{"formula": "VPd3", "sg": "Pm-3m", "case": "La substituting for V, 1 in 8", "xc": "r²SCAN+rVV10", "remark": "doubtful", "M_tot per cell [μ_B]": 10.27}
{"formula": "HgZn₃S₃Te", "sg": "R3m", "case": "neutral zinc-site vacancy (V_{Zn}) (site 2 of 3), cell size N_atoms = 32", "xc": "DFT-r2SCAN", "remark": "doubtful", "M_tot per cell [μ_B]": 0.223, "max. atomic spin moment ms [μ_B]": 0.032}
{"formula": "molybdenum vanadium telluride (Mo₃VTe₈)", "sg": "Pmm2", "case": "antimony replacing tellurium (Sb_{Te}) (site 2 of 4), 1/16 substitution", "xc": "DFT-HSE06", "remark": "doubtful", "M_tot per cell [μ_B]": 2.064, "max. atomic spin moment ms [μ_B]": 1.786}
{"formula": "manganese mononitride (MnN)", "sg": "I4/mmm", "case": "lithium replacing manganese (Li_{Mn}), 1/16 substitution", "xc": "DFT-HSE06", "M_tot per cell [μ_B]": 4.776, "max. atomic spin moment ms [μ_B]": 3.699}
{"formula": "rubidium magnesium antimonide (RbMgSb)", "sg": "P4/nmm", "case": "neutral magnesium-site vacancy (V_{Mg}), cell size N_atoms = 48", "xc": "r²SCAN+D3(BJ)-ATM", "remark": "doubtful: the moment doesn't fit the electron count, so bands are partly filled on this k-mesh", "M_tot per cell [μ_B]": 1.893, "max. atomic spin moment ms [μ_B]": 0.188}
{"formula": "manganese chromium aluminum selenide (Mn₂Cr₃AlSe₈)", "sg": "R3̄m", "case": "arsenic replacing selenium (As_{Se}) (next to 3 Cr and 1 Mn), 1/16 substitution", "xc": "vdW-DF-cx", "M_tot per cell [μ_B]": 37, "max. atomic spin moment ms [μ_B]": 4.445}
{"formula": "NaSr2LaS4", "sg": "P2/m", "case": "neutral Sr vacancy (site 1 of 2), 32-atom cell", "xc": "r²SCAN+rVV10", "remark": "doubtful: the moment doesn't fit the electron count, so bands are partly filled on this k-mesh", "M_tot per cell [μ_B]": 1.761, "max. atomic spin moment ms [μ_B]": 0.366}
{"formula": "barium nickelate (BaNiO₃)", "sg": "P6₃mc", "case": "niobium replacing nickel (Nb_{Ni}), 1/6 substitution", "xc": "DFT-r2SCAN", "M_tot per cell [μ_B]": 0.999, "max. atomic spin moment ms [μ_B]": 0.830}
{"formula": "Ir-Ag-Zn compound IrAg₂Zn₅", "sg": "C2/m", "case": "iron replacing iridium (Fe_{Ir}), 1/4 substitution", "xc": "DFT-PBEsol", "remark": "doubtful", "M_tot per cell [μ_B]": 1.746}
{"formula": "Sc2TiO5", "sg": "Cmc21", "case": "Mn substituting for Sc (site 1 of 2), 1 in 12", "xc": "LDA+U", "M_tot per cell [μ_B]": 4, "max. atomic spin moment ms [μ_B]": 3.743}
{"formula": "barium zirconate (BaZrO₃)", "sg": "R3̄c", "case": "antimony replacing zirconium (Sb_{Zr}), 1/6 substitution", "xc": "DFT-r2SCAN", "M_tot per cell [μ_B]": 1, "max. atomic spin moment ms [μ_B]": 0.226}
{"formula": "strontium rhodium cobalt oxide (SrRhCoO₆)", "sg": "P312", "case": "neutral interstitial rhodium (Rhᵢ), cell size N_atoms = 27", "xc": "SCAN", "M_tot per cell [μ_B]": 3.015, "max. atomic spin moment ms [μ_B]": 0.337}
{"formula": "barium tungsten molybdenum oxide (Ba₂WMoO₈)", "sg": "I4̄", "case": "nitrogen replacing oxygen (N_{O}) (next to 1 W), 1/16 substitution", "xc": "DFT-r2SCAN", "M_tot per cell [μ_B]": 1, "max. atomic spin moment ms [μ_B]": 0.615}
{"formula": "yttrium scandium indium nitride (YSc₅InN₇)", "sg": "Cm", "case": "neutral scandium-site vacancy (V_{Sc}) (site 4 of 5), cell size N_atoms = 28", "xc": "rMS-RPBEl", "remark": "doubtful: the moment doesn't fit the electron count, so bands are partly filled on this k-mesh", "M_tot per cell [μ_B]": 2.126, "max. atomic spin moment ms [μ_B]": 0.334}
{"formula": "SrO6Br2", "sg": "Cc", "case": "N substituting for O (site 6 of 6), 1 in 24", "xc": "DFT-PBEsol", "M_tot per cell [μ_B]": 1.001, "max. atomic spin moment ms [μ_B]": 0.551}
{"formula": "zirconium iron antimonide (Zr₁₀FeSb₅)", "sg": "C2", "case": "neutral antimony-site vacancy (V_{Sb}) (next to 2 Fe and 8 Zr), cell size N_atoms = 32", "xc": "DFT-HSE06", "remark": "doubtful", "M_tot per cell [μ_B]": 4.896}